Computed values

all-amorphous Al2O3-on-In3GaZn2O8 stack, Al atom (bonded to 4 O at 1.74 to 1.82 Å; 4.8 Å from the defect's centre; 0.3 Å into the amorphous In3GaZn2O8 from the interface) at an O vacancy with added NH (charge +3; spin moment 1 μB; 1.0 Å into the amorphous In3GaZn2O8 from the interface) in a stack by PBEsol ΔSCF on HSE06 geometries (remark: atoms' shifts narrowly missed their lab check; one small model of the interface; includes a wider rearrangement of the stack; atoms move off their sites; the frozen core made Al's shifts 12% off in test molecules; includes this model's interface dipole) -> initial-state part of the Al 2p shift (relative to the mean line inside the amorphous Al2O3 without the defect) 0.23 eV, final-state (screening) part of the Al 2p shift (relative to the mean line inside the amorphous Al2O3 without the defect) -0.14 eV